Compound & Symmetry & System & Functional & Surface energy per unit area [J/m^2] \\
\hline
Hf₂GeTe₂ & R3̄m & (0001) surface & r2SCAN & 0.06 \\
C14 Laves phase KAu₂ & - & (0001) surface & r2SCAN & 0.40 \\
NbAsO₄ & P2₁/c & (100) surface & r2SCAN+D3 & 0.26 \\
Sr6Bi3O & Cmc21 & (111) surface & r2SCAN+rVV10 & 0.53 \\